{"formula": "ZrTe", "sg": "P-6m2", "xc": "PBEsol", "C33 [GPa]": 205.3, "C44 [GPa]": 114.4, "Poisson's ratio from the Hill-averaged bulk and shear moduli": 0.252, "longitudinal sound velocity v_l (polycrystalline) [km s⁻¹]": 4.928, "polycrystalline shear wave velocity [km s⁻¹]": 2.840, "Debye temperature (elastic) [K]": 328.6}
{"formula": "HfZrSbP", "sg": "P-6m2", "xc": "r2SCAN", "C33 [GPa]": 213.2, "C44 [GPa]": 115.6, "Poisson's ratio from the Hill-averaged bulk and shear moduli": 0.250, "longitudinal sound velocity v_l (polycrystalline) [km s⁻¹]": 5.163, "polycrystalline shear wave velocity [km s⁻¹]": 2.979, "Debye temperature (elastic) [K]": 357.4}
{"formula": "rhombohedral CaLaPTe", "sg": "R3m", "xc": "LDA", "C33 [GPa]": 90.54, "C44 [GPa]": 44.10, "Poisson's ratio from the Hill-averaged bulk and shear moduli": 0.246, "longitudinal sound velocity v_l (polycrystalline) [km s⁻¹]": 4.649, "polycrystalline shear wave velocity [km s⁻¹]": 2.699, "Debye temperature (elastic) [K]": 292.5}
{"formula": "Sr2Ni3", "sg": "P-3m1", "xc": "r2SCAN", "C33 [GPa]": 56.11, "C44 [GPa]": 4.91, "Poisson's ratio from the Hill-averaged bulk and shear moduli": 0.305}
{"formula": "Ti2Ge", "sg": "I4/mcm", "xc": "r2SCAN", "C33 [GPa]": 275.7, "C44 [GPa]": 120.1, "Poisson's ratio from the Hill-averaged bulk and shear moduli": 0.211, "longitudinal sound velocity v_l (polycrystalline) [km s⁻¹]": 6.853, "polycrystalline shear wave velocity [km s⁻¹]": 4.148, "Debye temperature (elastic) [K]": 540.1}
{"formula": "ScPt3Ge", "sg": "P4mm", "xc": "r2SCAN", "C33 [GPa]": 224.6, "C44 [GPa]": 25.66, "Poisson's ratio from the Hill-averaged bulk and shear moduli": 0.346, "longitudinal sound velocity v_l (polycrystalline) [km s⁻¹]": 3.958, "polycrystalline shear wave velocity [km s⁻¹]": 1.923, "Debye temperature (elastic) [K]": 244.8}
{"formula": "W3Si2", "sg": "P4/mbm", "xc": "SG4", "C33 [GPa]": 339.0, "C44 [GPa]": 168.6, "Poisson's ratio from the Hill-averaged bulk and shear moduli": 0.350, "longitudinal sound velocity v_l (polycrystalline) [km s⁻¹]": 5.241, "polycrystalline shear wave velocity [km s⁻¹]": 2.515, "Debye temperature (elastic) [K]": 347.7}
{"formula": "rhombohedral Sr2SI2", "sg": "R-3m", "xc": "rVV10", "C33 [GPa]": 32.38, "C44 [GPa]": 9.70, "Poisson's ratio from the Hill-averaged bulk and shear moduli": 0.273}
{"formula": "tetragonal Mg3IrAu2", "sg": "P4/mmm", "xc": "r2SCAN", "C33 [GPa]": 124.9, "C44 [GPa]": 65.02, "Poisson's ratio from the Hill-averaged bulk and shear moduli": 0.308, "longitudinal sound velocity v_l (polycrystalline) [km s⁻¹]": 3.957, "polycrystalline shear wave velocity [km s⁻¹]": 2.085, "Debye temperature (elastic) [K]": 272.8}
{"formula": "TaIr3Al2", "sg": "P63/mmc", "xc": "PBEsol", "C33 [GPa]": 370.2, "C44 [GPa]": 97.93, "Poisson's ratio from the Hill-averaged bulk and shear moduli": 0.313, "longitudinal sound velocity v_l (polycrystalline) [km s⁻¹]": 5.065, "polycrystalline shear wave velocity [km s⁻¹]": 2.643, "Debye temperature (elastic) [K]": 358.6}
{"formula": "YPdAl5", "sg": "P4/mmm", "xc": "HSE06", "C33 [GPa]": 204.7, "C44 [GPa]": 58.93, "Poisson's ratio from the Hill-averaged bulk and shear moduli": 0.218, "longitudinal sound velocity v_l (polycrystalline) [km s⁻¹]": 6.531, "polycrystalline shear wave velocity [km s⁻¹]": 3.922, "Debye temperature (elastic) [K]": 491.1}
{"formula": "SiSb4Se7", "sg": "P-3m1", "xc": "r²SCAN+rVV10", "C33 [GPa]": 42.91, "C44 [GPa]": 22.15, "Poisson's ratio from the Hill-averaged bulk and shear moduli": 0.233}